Simulation summary

| Formula | Symmetry | Case | Functional | Remark | Result |
|---|---|---|---|---|---|
| aqueous [MoO3(C9H6NO)(H2O)]⁻ | - | distorted octahedral, singlet, ligand bound by 1 phenolic O and 1 ring N; ligand, in any protonation state: 8-hydroxyquinolinate | B3LYP-D4/C-PCM with no outer waters | - | internuclear distance between the most positively charged H and the O bonded to it 0.970 Å; zero-point energy correction 430.0 kJ mol⁻¹; number of atoms coordinated to Mo 6 |
| amorphous In-Ga-Zn oxide (In:Ga:Zn = 1:2:1) | - | O atom (neighbours Ga at 1.89 Å (which has 4 O), In at 2.14 Å (6 O), In at 2.18 Å (5 O), In at 2.47 Å (6 O)), defect-free, quenched sample 4 | LAK ΔSCF on r2SCAN geometries | not checked against measurements; a learned potential made the glass | O 1s core-level shift (CLS) from the mean O binding energy in the pristine film 0.25 eV |
| TaSi2 | P6222 | Ti impurity, rich limits from the elemental reference phases or the onset of spontaneous vacancy formation, neglecting secondary compound phases | r2SCAN meta-GGA | this method missed its lab check; this route is in doubt | equilibrium Ea for Ta-vacancy-assisted diffusion from the ground-state site, Ta-rich 9.07 eV; Q (V_Ta mechanism, equilibrium, Si-rich, from the most stable site) 7.70 eV |
| hydroxylated ZrO2 (monoclinic) (001), 7.5 bridging OH/nm^2 | - | reaction O-H* + SiMe3(NMe2) → O-SiMe3* + HNMe2 (first ligand exchange), 1.07 nm² supercell | r2SCAN+rVV10 | this method missed its lab check on barriers | transition-state energy relative to the adsorbed state 0.68 eV; transition state energy with respect to the isolated reactants -0.27 eV; reverse reaction barrier relative to the adsorbed product state 1.21 eV; overall reaction barrier, maximum energy rise from any state to a subsequent state, including product desorption 0.68 eV |
| Co at the hcp Ru Σ7(0001) twist boundary | - | Ru-site substitution, solute areal density 2.26 nm⁻² | r2SCAN meta-GGA | the functionals differ on the solute's moment | magnetic moment of the Co solute 1.80 Bohr magnetons |
| GaAs | F-43m | O on As's site at the Ga core of the 30° Shockley partial, Burgers vector 1/6⟨112⟩, line along ⟨110⟩, glide plane (111), core structure: glide set, with its core atoms paired along the line, one defect per 16.0 Å of line | r2SCAN meta-GGA | not checked against measurements; includes the potential of a charged line, which depends on the cell | ε(+1/-1) − E_VBM,bulk at the core 0.78 eV |
| surface reaction Al(CH3)2Cl_ads → Al(CH3)2_ads + Cl_ads on single-crystal Cu(111) | - | - | harmonic transition-state theory on optB88-vdW//rev-vdW-DF2 | the same calculation in rev-vdW-DF2 missed its lab check on barriers | log10 k_fwd (s⁻¹) at 200 °C 10.4; log10 k_fwd (s⁻¹) at 300 °C 10.9; log10 k_fwd (s⁻¹) at 400 °C 11.3; log10 of the reverse rate constant in s⁻¹ at 300 °C, per site at unit coverages 12.3; log10 of the reactive sticking probability at 300 °C 0.0 |
| bare molybdenum(110) | - | reaction MoO2Cl2 → MoO2Cl* + Cl* at a full inhibitor layer of (dimethylamino)trimethylsilane (bound by SiMe3(NMe2) → SiC5H14N* + ½ H2; 2.0 per nm²), less one molecule per cell,, surface cell area 1.54 nm² | r2SCAN+rVV10 | not checked against measurements | ΔEr for forming the adsorbed products from the non-interacting reactants -5.44 eV |
| SiCl3N(CH3)2 on the Ni/Si-terminated (111) surface of NiSi | - | - | rev-vdW-DF2 | this method missed its lab check | adsorbate binding energy (negative = attractive) -0.72 eV; E_form relative to CH4, NH3, SiH4, HCl and H2 gases -1.81 eV |
| H_i in a-In-Ga-Zn-O (In:Ga:Zn = 3:1:2) | - | charge -1, hydroxyl O bonded to Zn at 2.09 Å and In at 2.20 and 2.33 Å, next O at 1.99 Å from H | r2SCAN meta-GGA | a learned potential made the glass; this method's wavenumbers just missed their lab check | harmonic O-H stretching frequency 3403 1/cm; oxygen–hydrogen bond length 0.984 Å; Bader charge of H 0.60 e |
| the gas-phase reaction Sb(NMe2)3 + H2O → Sb(NMe2)2(OH) + HNMe2 | - | - | CCSD(T)//PBE0-D3(BJ) | not checked against measurements | ΔH(298 K) of reaction -21.9 kJ mol⁻¹ |
| Si2N2O | Cmc21 | Al on Si's site next to a vacancy of N, charge +1, spin 1/2, about C1 symmetry, nucleus: N with 3 Si at 1.69 to 1.74 Å, 1.69 Å from the atom with the most spin | HSE06 hybrid DFT | this charge is never the stable one; not fully relaxed | site-projected net spin of p character (PAW sphere) 0.034 electrons |
| gaseous BCl3(NCMe) | - | NCMe: acetonitrile | PBE0-D3(BJ) | - | B-Cl internuclear separation (center-ligand) 1.823 Å; B-N internuclear separation (center-ligand) 1.577 Å; partial charge on the central B from IAO population analysis 0.14 e; atoms-in-molecules (AIM) charge of the central B atom 2.08 e |
| α-cristobalite SiO2(101) slab with single (Q3) silanols at a coverage of 4.9 nm⁻² | - | Cl atom (in Cl2HHfO2; bonded to Hf; one of 2 alike) of the adsorbed product of the step O-HfCl3* + H2O2 → O-HfCl2(OOH)* + HCl (earlier: HfCl4 binds at O-H and loses Cl as HCl), adsorbed at an areal density of 0.61/nm² | HSE06 ΔSCF on r2SCAN+rVV10 geometries | its lab check passed, but had no case like this; the product may have lower forms | Cl 2p3/2 binding energy (referenced to the vacuum level of the adsorbate-free surface, calibrated to one measured line) 204.85 eV |
| gas-phase dissociative electron attachment e⁻ + Ru(allyl)I → RuI + allyl⁻ | - | - | CCSD(T)//ωB97X-D3(BJ) | not checked against measurements | thermochemical threshold at 0 K 2.79 eV |
| gaseous Ta(NEt2)2 | - | name: bis(diethylamido)tantalum | r2SCAN-D4//ωB97X-D3(BJ) | not checked against measurements; a ground state's spin is unsure | adiabatic ionisation energy to the rearranged cation 5.40 eV; adiabatic electron affinity Eea 0.04 eV; VDE of the anion 0.15 eV |